With r2SCAN+rVV10, we obtain for Sc3SbS6 (space group C2/m, #12) a theoretical density of 3.32 g/cc, a decomposition energy ΔEd (compound minus competing phases) of 49 meV atom⁻¹ and a cohesion energy of 5.08 eV per atom.
Calculations on TiSi2N4 (space group P63/mmc, #194) with r²SCAN yield a theoretical density of 3.63 g/cc, a decomposition energy ΔEd (compound minus competing phases) of 175 meV atom⁻¹ and a cohesion energy of 5.99 eV per atom.
With r²SCAN, we obtain for Ta4RhPt7 (space group C2, #5) a theoretical density of 19.32 g/cc, a decomposition energy ΔEd (compound minus competing phases) of 23 meV atom⁻¹, a cohesion energy of 7.19 eV per atom and a DOS at the Fermi level of 0.48 per eV per atom.
Calculations on Bi10Se3 (space group R-3m) with r2SCAN+D4 yield a theoretical density of 8.84 g/cc, a decomposition energy ΔEd (compound minus competing phases) of 14 meV atom⁻¹ and a DOS at the Fermi level of 0.09 per eV per atom.
Calculations on CuIr24O52 (space group C2/m, #12) with r²SCAN yield a theoretical density of 10.58 g/cc, a decomposition energy ΔEd (compound minus competing phases) of 40 meV atom⁻¹, a cohesion energy of 5.06 eV per atom and a DOS at the Fermi level of 0.38 per eV per atom.
Calculations on Ti3NbC4 (space group Cmmm, #65) with r²SCAN yield a theoretical density of 5.65 g/cc, a decomposition energy ΔEd (compound minus competing phases) of 1 meV atom⁻¹ and a DOS at the Fermi level of 0.23 per eV per atom.
In experiments on NiP2 (C2/c), the density is 4.576 g/cm³ (x-ray). Calculations on monoclinic NiP2 with r²SCAN yield a theoretical density of 4.54 g/cc, a decomposition energy ΔEd (compound minus competing phases) of 19 meV atom⁻¹ and a cohesion energy of 4.22 eV per atom.
With r²SCAN, we obtain for Hf12Re5Os4Ag5 (space group Cmmm, #65) a theoretical density of 15.82 g/cc, a cohesion energy of 6.61 eV per atom and a DOS at the Fermi level of 0.301 per eV per atom.
Calculations on MoTeO6 (space group P21/c, #14) with r²SCAN yield a theoretical density of 5.49 g/cc, a decomposition energy ΔEd (compound minus competing phases) of 14 meV atom⁻¹ and a cohesion energy of 4.60 eV per atom.
Calculations on Ti4Pt2C3 (space group R-3m, #166) with r²SCAN yield a theoretical density of 9.42 g/cc, a cohesion energy of 6.79 eV per atom and a DOS at the Fermi level of 0.338 per eV per atom.
With r²SCAN, we obtain for DyIn3O6 (space group Pcca, #54) a theoretical density of 7.38 g/cc and a decomposition energy ΔEd (compound minus competing phases) of 25 meV atom⁻¹.
As measured, Bi2Ge2Te5 (P-3m1) has a density of 7.17 g/cm³ (trigonal, 293 K, from X-ray cell). With r2SCAN+rVV10, we obtain for hexagonal Bi2Ge2Te5 (space group P-3m1) a theoretical density of 7.14 g/cc, a decomposition energy ΔEd (compound minus competing phases) of 35 meV atom⁻¹ and a cohesion energy of 3.01 eV per atom.
Calculations on Nb2Au2C (space group P-3m1, #164) with r²SCAN yield a theoretical density of 12.51 g/cc, a decomposition energy ΔEd (compound minus competing phases) of -6 meV atom⁻¹, a cohesion energy of 5.83 eV per atom and a DOS at the Fermi level of 0.57 per eV per atom.
With r²SCAN, we obtain for BaTa10Ru8 (space group P4/mmm, #123) a theoretical density of 12.90 g/cc, a cohesion energy of 7.16 eV per atom and a DOS at the Fermi level of 0.489 per eV per atom.
Calculations on Cd2In2Se5 (space group R3m, #160) with r2SCAN+U+rVV10 yield a theoretical density of 5.67 g/cc and a decomposition energy ΔEd (compound minus competing phases) of 42 meV atom⁻¹.
With r2SCAN+rVV10, we obtain for Bi2In3S7 (space group Cmc21, #36) a theoretical density of 5.57 g/cc, a decomposition energy ΔEd (compound minus competing phases) of 124 meV atom⁻¹, a cohesion energy of 3.40 eV per atom and a DOS at the Fermi level of 0.29 per eV per atom.
With r2SCAN+rVV10, we obtain for CsAlTe2 (space group I-42d) a theoretical density of 4.44 g/cc, a decomposition energy ΔEd (compound minus competing phases) of 64 meV atom⁻¹ and a cohesion energy of 3.33 eV per atom.
Calculations on Zr32N43 (space group C2/m, #12) with r²SCAN yield a theoretical density of 5.68 g/cc, a decomposition energy ΔEd (compound minus competing phases) of 48 meV atom⁻¹, a cohesion energy of 6.92 eV per atom and a DOS at the Fermi level of 0.11 per eV per atom.
With r²SCAN, we obtain for Mg5W2N7 (space group P-1, #2) (spin polarisation off) a theoretical density of 6.88 g/cc and a cohesion energy of 5.10 eV per atom.
With r2SCAN+rVV10, we obtain for La4Ga6BrF (space group R3m, #160) a theoretical density of 6.17 g/cc, a decomposition energy ΔEd (compound minus competing phases) of 48 meV atom⁻¹, a cohesion energy of 4.49 eV per atom and a DOS at the Fermi level of 0.34 per eV per atom.
With r2SCAN+D4, we obtain for V6MoS14 (space group P63/m, #176) a theoretical density of 3.78 g/cc and a DOS at the Fermi level of 0.279 per eV per atom.
Calculations on ZnGa2SnN4 (space group Pmn21) with r2SCAN+rVV10 yield a theoretical density of 6.39 g/cc, a decomposition energy ΔEd (compound minus competing phases) of 10 meV atom⁻¹ and a cohesion energy of 4.20 eV per atom.
With r²SCAN, we obtain for BaAu4Zn6 (space group P-6m2) a theoretical density of 10.65 g/cc, a decomposition energy ΔEd (compound minus competing phases) of 45 meV atom⁻¹, a cohesion energy of 2.59 eV per atom and a DOS at the Fermi level of 0.45 per eV per atom.
With r²SCAN, we obtain for CuHg2GaS4 (space group I-4, #82) a theoretical density of 6.26 g/cc, a decomposition energy ΔEd (compound minus competing phases) of 17 meV atom⁻¹ and a cohesion energy of 2.89 eV per atom.